Computed values

[r2SCAN+rVV10] single-silanol-terminated (101) surface of α-cristobalite SiO2 with a hydroxyl density of 4.9 nm⁻², etch step (*CH2)(*O)2SiF + H(g) → (*CH2)(*O)SiHF + *O• (H• breaking the Si-O back bond, from the Si side; CH2 in place of one of the site's O neighbours), lateral cell size: 1.63 nm²: slab valence band maximum (VBM) including surface states, relative to vacuum, before reaction = -8.18 eV, E_LUMO − E_vac of the slab before reaction = -1.49 eV, Δμz per cell (surface with adsorbed products − initial surface, z pointing out of the surface) = 0.01 e Å
[r2SCAN+rVV10] Si(100)(2×1) with two H atoms per dimer (one on each Si), etch step (*Si)2(*SiH)SiH + H(g) → (*Si)(*SiH)SiH2 + *Si• (H• breaking the Si-Si back bond; biaxially strained by +2%), lateral cell size: 1.23 nm² (remark: its k-points omit Γ, so the gap may be too wide): slab valence band maximum (VBM) including surface states, relative to vacuum, before reaction = -5.44 eV, E_LUMO − E_vac of the slab before reaction = -3.79 eV
[r2SCAN+rVV10] a-InGaZnO4 at a surface coverage of 6.9 OH/nm², reaction O-H* + ZnMe2 → O-ZnMe* + CH4 (first ligand exchange), computational cell spanning 1.16 nm^2 (remark: one patch of a glass that a learned potential made): highest occupied orbital energy E_HOMO of the unreacted slab (vacuum level at zero) = -5.86 eV, vacuum-referenced LUMO level of the slab prior to the reaction = -3.99 eV, change in the supercell dipole moment along the outward surface normal from the pre-reaction surface to the TS = 0.26 e Å
[r2SCAN+rVV10] amorphous Al2O3 (bare surface), etch step Cl2(g) → Cl (on 1 Al) + Cl (on 1 O), with the surface's Al-O formed (Cl2 breaking its Cl-Cl bond), lateral cell size: 1.11 nm² (remark: one patch of a glass that a learned potential made): slab valence band maximum (VBM) including surface states, relative to vacuum, before reaction = -7.20 eV, E_LUMO − E_vac of the slab before reaction = -2.90 eV, Δμz per cell (TS − initial surface, z pointing out of the surface) = -0.37 e Å
[r2SCAN+rVV10] Ge(110):H (1 H per top Ge), etch step (*Ge)Ge(OH)3 + H2O(g) → *GeH + Ge(OH)4(g) (H2O breaking the last Ge-Ge back bond; once the site has reacted with 2 H2O), lateral cell size: 1.36 nm² (remark: its k-points omit Γ, so the gap may be too wide): slab valence band maximum (VBM) including surface states, relative to vacuum, before reaction = -4.88 eV, E_LUMO − E_vac of the slab before reaction = -3.16 eV
[r2SCAN+rVV10] β-phase Si3N4(0001) at coverages of 6.0 NH2 nm⁻² and 6.0 NH nm⁻², reaction N-H* + SiMe2(OMe)2 → N-SiMe2(OMe)* + MeOH (first ligand exchange), computational cell spanning 1.50 nm^2: ε_HOMO of the product slab relative to the vacuum level after removal of any volatile product = -4.24 eV, post-reaction slab LUMO (vs. vacuum, any volatile product removed) = -0.55 eV, change in slab dipole per cell along the outward normal from before to after the step, once any volatile product has left = 0.01 e Å
[r2SCAN+rVV10] AlN(10-10), with one NH2 on each top Al and one H on each top N, etch step *Al + *NH + HF(g) + H2O(g) → *Al-F + *NH-H + H2O(g) (HF splitting its H-F bond over Al and NH, with H2O as the proton's relay), 0.93 nm² cell: slab valence band maximum (VBM) including surface states, relative to vacuum, before reaction = -5.28 eV, E_LUMO − E_vac of the slab before reaction = -1.14 eV
[r2SCAN+rVV10] Si0.5Ge0.5(100)-p(2×2) buckled-dimer surface, no adsorbates, etch step (*Ge)(*Si)(*SiI)GeI → (*Ge)(*Si)GeI2 + *Si (I moving from its neighbour; once the site has reacted with 1 I2), lateral cell size: 1.22 nm² (remark: its k-points omit Γ, so the gap may be too wide; one random arrangement of the alloy): slab valence band maximum (VBM) including surface states, relative to vacuum, before reaction = -5.53 eV, E_LUMO − E_vac of the slab before reaction = -4.86 eV
[r2SCAN+rVV10] bare GaAs(110), etch step F2(g) → F (on 1 As) + F (on 1 Ga) (F2 breaking its F-F bond), 1.35 nm² cell (remark: its k-points omit Γ, so the gap may be too wide): slab valence band maximum (VBM) including surface states, relative to vacuum, before reaction = -5.54 eV, E_LUMO − E_vac of the slab before reaction = -3.86 eV
[r2SCAN+rVV10] Al0.5Ga0.5N(0001) with H covering the rest of the surface, reaction CH3* + H* → CH4(g) (recombinative desorption) at two neighbouring top atoms (Ga-CH3 and Ga-H), 3/4 of top-layer atoms capped by H, 1.02 nm² supercell (remark: its k-points omit Γ, so the gap may be too wide; one random arrangement of the alloy): highest occupied orbital energy E_HOMO of the unreacted slab (vacuum level at zero) = -7.53 eV, vacuum-referenced LUMO level of the slab prior to the reaction = -3.95 eV, ε_HOMO of the product slab relative to the vacuum level after removal of any volatile product = -5.71 eV
[r2SCAN+rVV10] hydroxylated monoclinic HfO2(-111), with 2.3 terminal OH and 2.3 bridging OH per nm², reaction OH* + N2H4 → NHNH2* + H2O (surface group's replacement), 1.31 nm² cell: highest occupied orbital energy E_HOMO of the unreacted slab (vacuum level at zero) = -7.02 eV, vacuum-referenced LUMO level of the slab prior to the reaction = -2.18 eV, ε_HOMO of the product slab relative to the vacuum level after removal of any volatile product = -5.27 eV, post-reaction slab LUMO (vs. vacuum, any volatile product removed) = -1.57 eV
[r2SCAN+rVV10] a-Si2N2O (1.7 NH2 nm⁻², 3.4 OH nm⁻², 3.4 NH nm⁻²), etch step (*NH)(*O)SiF2 + HF(g) → (*O)SiF3···*NH2 (HF adding across the Si-N back bond, with a neighbouring group of the surface as the proton's relay; once the site has reacted with 1 HF), Si site with initial bond lengths Si–F 1.58 and 1.60 Å, Si–O 1.62 Å, Si–N 1.68 Å, 1.18 nm² cell (remark: one patch of a glass that a learned potential made; one site of one small amorphous model; the surface is metastable, as it has a lower form): slab valence band maximum (VBM) including surface states, relative to vacuum, before reaction = -5.50 eV, E_LUMO − E_vac of the slab before reaction = -1.10 eV